Calculated properties

We ran DFT (r2SCAN) on TiNb2 (P-3m1) and found that its ρ_ph(300 K) along the best-conducting direction (r2SCAN) is 38.98 μΩ cm, its maximum-to-minimum directional resistivity ratio from the r²SCAN functional is 1.68, its phonon-limited resistivity at 77 K from the Ziman formula (r2SCAN) is 8.96 μΩ cm, its temperature coefficient of resistivity (TCR) due to electron-phonon scattering at 300 K, calculated with r2SCAN is 0.357 % per K, its Drude mean free time of electrons at 300 K from the r2SCAN functional is 3.3 fs and its ħω_p (r²SCAN) is 5.27 eV.
When ScMgAu2 (Fm-3m) is calculated with DFT (r2SCAN), the ρ_ph(300 K) along the best-conducting direction (r2SCAN) is 12.66 μΩ cm, the maximum-to-minimum directional resistivity ratio from the r²SCAN functional is 1.00, the phonon-limited resistivity at 77 K from the Ziman formula (r2SCAN) is 2.73 μΩ cm, the temperature coefficient of resistivity (TCR) due to electron-phonon scattering at 300 K, calculated with r2SCAN is 0.345 % per K, the Drude mean free time of electrons at 300 K from the r2SCAN functional is 8.6 fs and the ħω_p (r²SCAN) is 6.71 eV.
We ran DFT (r2SCAN) on NbMoCN (Pmm2) and found that its ρ_ph(300 K) along the best-conducting direction (r2SCAN) is 16.50 μΩ cm, its maximum-to-minimum directional resistivity ratio from the r²SCAN functional is 1.38, its phonon-limited resistivity at 77 K from the Ziman formula (r2SCAN) is 1.06 μΩ cm, its temperature coefficient of resistivity (TCR) due to electron-phonon scattering at 300 K, calculated with r2SCAN is 0.512 % per K, its Drude mean free time of electrons at 300 K from the r2SCAN functional is 51.2 fs and its ħω_p (r²SCAN) is 2.27 eV.
When K2Au3 (Immm) is calculated with DFT (r2SCAN), the ρ_ph(300 K) along the best-conducting direction (r2SCAN) is 10.12 μΩ cm, the maximum-to-minimum directional resistivity ratio from the r²SCAN functional is 5.95, the phonon-limited resistivity at 77 K from the Ziman formula (r2SCAN) is 3.77 μΩ cm, the temperature coefficient of resistivity (TCR) due to electron-phonon scattering at 300 K, calculated with r2SCAN is 0.338 % per K, the Drude mean free time of electrons at 300 K from the r2SCAN functional is 16.4 fs and the ħω_p (r²SCAN) is 4.28 eV.
When Th3P4-type La3S4 is calculated with DFT (r2SCAN), the ρ_ph(300 K) along the best-conducting direction (r2SCAN) is 359.55 μΩ cm, the maximum-to-minimum directional resistivity ratio from the r²SCAN functional is 1.00, the phonon-limited resistivity at 77 K from the Ziman formula (r2SCAN) is 67.98 μΩ cm, the temperature coefficient of resistivity (TCR) due to electron-phonon scattering at 300 K, calculated with r2SCAN is 0.352 % per K, the Drude mean free time of electrons at 300 K from the r2SCAN functional is 3.1 fs and the ħω_p (r²SCAN) is 2.10 eV.
We ran DFT (r2SCAN) on Y2Zn15Al2 (R-3m) and found that its ρ_ph(300 K) along the best-conducting direction (r2SCAN) is 11.68 μΩ cm, its maximum-to-minimum directional resistivity ratio from the r²SCAN functional is 1.50, its phonon-limited resistivity at 77 K from the Ziman formula (r2SCAN) is 2.48 μΩ cm, its temperature coefficient of resistivity (TCR) due to electron-phonon scattering at 300 K, calculated with r2SCAN is 0.359 % per K, its electron momentum relaxation time at 300 K (Drude model) is 17.7 fs and its ħω_p (r²SCAN) is 4.30 eV.
When Li2BC5 (Cmcm) is calculated with DFT (r2SCAN), the ρ_ph(300 K) along the best-conducting direction (r2SCAN) is 4.21 μΩ cm, the maximum-to-minimum directional resistivity ratio from the r²SCAN functional is 4.01, the phonon-limited resistivity at 77 K from the Ziman formula (r2SCAN) is 0.18 μΩ cm, the temperature coefficient of resistivity (TCR) due to electron-phonon scattering at 300 K is 0.669 % per K, the Drude mean free time of electrons at 300 K from the r2SCAN functional is 36.3 fs and the ħω_p (r²SCAN) is 4.89 eV.
When DyCuAl3 (I4mm) is calculated with DFT (r2SCAN), the ρ_ph(300 K) along the best-conducting direction (r2SCAN) is 10.31 μΩ cm, the maximum-to-minimum directional resistivity ratio from the r²SCAN functional is 1.90, the phonon-limited resistivity at 77 K from the Ziman formula (r2SCAN) is 1.87 μΩ cm, the temperature coefficient of resistivity (TCR) due to electron-phonon scattering at 300 K, calculated with r2SCAN is 0.374 % per K, the Drude mean free time of electrons at 300 K from the r2SCAN functional is 18.0 fs and the ħω_p (r²SCAN) is 4.71 eV.
We ran DFT (r2SCAN) on Sc4HfN5 (I4/m) and found that its ρ_ph(300 K) along the best-conducting direction (r2SCAN) is 10.66 μΩ cm, its maximum-to-minimum directional resistivity ratio from the r²SCAN functional is 1.05, its phonon-limited resistivity at 77 K from the Ziman formula (r2SCAN) is 0.39 μΩ cm, its temperature coefficient of resistivity (TCR) due to electron-phonon scattering at 300 K is 0.538 % per K, its Drude mean free time of electrons at 300 K from the r2SCAN functional is 21.1 fs and its ħω_p (r²SCAN) is 4.59 eV.
We ran DFT (r2SCAN) on BaPd2As2 (P4/mmm) and found that its ρ_ph(300 K) along the best-conducting direction (r2SCAN) is 22.96 μΩ cm, its maximum-to-minimum directional resistivity ratio from the r²SCAN functional is 2.24, its phonon-limited resistivity at 77 K from the Ziman formula (r2SCAN) is 5.71 μΩ cm, its temperature coefficient of resistivity (TCR) due to electron-phonon scattering at 300 K, calculated with r2SCAN is 0.347 % per K, its Drude mean free time of electrons at 300 K from the r2SCAN functional is 9.6 fs and its ħω_p (r²SCAN) is 4.25 eV.
When orthorhombic PdSn is calculated with DFT (r2SCAN), the ρ_ph(300 K) along the best-conducting direction (r2SCAN) is 10.37 μΩ cm, the maximum-to-minimum directional resistivity ratio from the r²SCAN functional is 1.29, the phonon-limited resistivity at 77 K from the Ziman formula (r2SCAN) is 2.38 μΩ cm, the temperature coefficient of resistivity (TCR) due to electron-phonon scattering at 300 K, calculated with r2SCAN is 0.347 % per K, the Drude mean free time of electrons at 300 K from the r2SCAN functional is 14.9 fs and the ħω_p (r²SCAN) is 5.25 eV.
When Lu4Sc4OsIr7 (P-43m) is calculated with DFT (r2SCAN), the ρ_ph(300 K) along the best-conducting direction (r2SCAN) is 3.17 μΩ cm, the maximum-to-minimum directional resistivity ratio from the r²SCAN functional is 1.00, the phonon-limited resistivity at 77 K from the Ziman formula (r2SCAN) is 0.53 μΩ cm, the temperature coefficient of resistivity (TCR) due to electron-phonon scattering at 300 K, calculated with r2SCAN is 0.361 % per K, the Drude mean free time of electrons at 300 K from the r2SCAN functional is 85.7 fs and the ħω_p (r²SCAN) is 4.24 eV.
When DyAuAl (Pnma) is calculated with DFT (r2SCAN), the ρ_ph(300 K) along the best-conducting direction (r2SCAN) is 27.50 μΩ cm, the maximum-to-minimum directional resistivity ratio from the r²SCAN functional is 2.59, the ρ_ph(77 K) from Ziman's resistivity formula is 8.27 μΩ cm, the temperature coefficient of resistivity (TCR) due to electron-phonon scattering at 300 K, calculated with r2SCAN is 0.354 % per K, the Drude mean free time of electrons at 300 K from the r2SCAN functional is 8.7 fs and the ħω_p (r²SCAN) is 3.57 eV.
When YSc2P2S (Immm) is calculated with DFT (r2SCAN), the ρ_ph(300 K) along the best-conducting direction (r2SCAN) is 14.17 μΩ cm, the maximum-to-minimum directional resistivity ratio from the r²SCAN functional is 1.12, the phonon-limited resistivity at 77 K from the Ziman formula (r2SCAN) is 1.38 μΩ cm, the temperature coefficient of resistivity (TCR) due to electron-phonon scattering at 300 K, calculated with r2SCAN is 0.399 % per K, the Drude mean free time of electrons at 300 K from the r2SCAN functional is 17.4 fs and the ħω_p (r²SCAN) is 4.32 eV.
When WOs3B8 (P63/mmc) is calculated with DFT (r2SCAN), the ρ_ph(300 K) along the best-conducting direction (r2SCAN) is 5.02 μΩ cm, the maximum-to-minimum directional resistivity ratio from the r²SCAN functional is 4.78, the phonon-limited resistivity at 77 K from the Ziman formula (r2SCAN) is 1.15 μΩ cm, the temperature coefficient of resistivity (TCR) due to electron-phonon scattering at 300 K is 0.429 % per K, the Drude mean free time of electrons at 300 K from the r2SCAN functional is 21.3 fs and the ħω_p (r²SCAN) is 4.65 eV.
We ran DFT (r2SCAN) on HfSiTe (P4/nmm) and found that its ρ_ph(300 K) along the best-conducting direction (r2SCAN) is 11.16 μΩ cm, its maximum-to-minimum directional resistivity ratio from the r²SCAN functional is 18.32, its phonon-limited resistivity at 77 K from the Ziman formula (r2SCAN) is 1.86 μΩ cm, its temperature coefficient of resistivity (TCR) due to electron-phonon scattering at 300 K, calculated with r2SCAN is 0.395 % per K, its Drude mean free time of electrons at 300 K from the r2SCAN functional is 22.0 fs and its ħω_p (r²SCAN) is 3.70 eV.
We ran DFT (r2SCAN) on Mg2AgB3 (Cmcm) and found that its ρ_ph(300 K) along the best-conducting direction (r2SCAN) is 7.70 μΩ cm.
When TaNb2O3 (P4/mmm) is calculated with DFT (r2SCAN), the ρ_ph(300 K) along the best-conducting direction (r2SCAN) is 18.93 μΩ cm, the maximum-to-minimum directional resistivity ratio from the r²SCAN functional is 1.08, the phonon-limited resistivity at 77 K from the Ziman formula (r2SCAN) is 2.44 μΩ cm, the temperature coefficient of resistivity (TCR) due to electron-phonon scattering at 300 K, calculated with r2SCAN is 0.387 % per K, the Drude mean free time of electrons at 300 K from the r2SCAN functional is 8.7 fs and the ħω_p (r²SCAN) is 5.32 eV.
We ran DFT (r2SCAN) on Sc8ZrN6 (R-3) and found that its ρ_ph(300 K) along the best-conducting direction (r2SCAN) is 17.54 μΩ cm.
When PdIn (Pm-3m) is calculated with DFT (r2SCAN), the ρ_ph(300 K) along the best-conducting direction (r2SCAN) is 10.34 μΩ cm, the maximum-to-minimum directional resistivity ratio from the r²SCAN functional is 1.00, the phonon-limited resistivity at 77 K from the Ziman formula (r2SCAN) is 2.30 μΩ cm, the temperature coefficient of resistivity (TCR) due to electron-phonon scattering at 300 K, calculated with r2SCAN is 0.341 % per K, the Drude mean free time of electrons at 300 K from the r2SCAN functional is 7.4 fs and the ħω_p (r²SCAN) is 8.01 eV.
When K3Ag2 (C2/c) is calculated with DFT (r2SCAN), the ρ_ph(300 K) along the best-conducting direction (r2SCAN) is 30.88 μΩ cm.
We ran DFT (r2SCAN) on Sc3As2S (Immm) and found that its ρ_ph(300 K) along the best-conducting direction (r2SCAN) is 16.37 μΩ cm, its maximum-to-minimum directional resistivity ratio from the r²SCAN functional is 1.04, its phonon-limited resistivity at 77 K from the Ziman formula (r2SCAN) is 1.63 μΩ cm, its temperature coefficient of resistivity (TCR) due to electron-phonon scattering at 300 K, calculated with r2SCAN is 0.389 % per K, its Drude mean free time of electrons at 300 K from the r2SCAN functional is 16.2 fs and its ħω_p (r²SCAN) is 4.25 eV.
We ran DFT (r2SCAN) on CoNi2Be3 (P-3m1) and found that its ρ_ph(300 K) along the best-conducting direction (r2SCAN) is 3.79 μΩ cm, its maximum-to-minimum directional resistivity ratio from the r²SCAN functional is 1.82, its phonon-limited resistivity at 77 K from the Ziman formula (r2SCAN) is 0.32 μΩ cm, its temperature coefficient of resistivity (TCR) due to electron-phonon scattering at 300 K, calculated with r2SCAN is 0.451 % per K, its Drude mean free time of electrons at 300 K from the r2SCAN functional is 48.5 fs and its ħω_p (r²SCAN) is 4.76 eV.
When half-Heusler MgPtSb (F-43m) is calculated with DFT (r2SCAN), the ρ_ph(300 K) along the best-conducting direction (r2SCAN) is 11.71 μΩ cm, the maximum-to-minimum directional resistivity ratio from the r²SCAN functional is 1.00, the phonon-limited resistivity at 77 K from the Ziman formula (r2SCAN) is 2.15 μΩ cm, the temperature coefficient of resistivity (TCR) due to electron-phonon scattering at 300 K, calculated with r2SCAN is 0.353 % per K, the Drude mean free time of electrons at 300 K from the r2SCAN functional is 10.6 fs and the ħω_p (r²SCAN) is 6.28 eV.